DFT results

With a hydrogen-like model (on r2SCAN+rVV10's band mass), we obtain for a Na dopant on a Ca site in tetragonal ZnCa₂N₂ (#139) (remark: a hydrogen-like estimate) an acceptor ionisation energy (E_A − E_V) of 0.08 eV and a deepest defect level measured from the nearest band edge of 0.08 eV.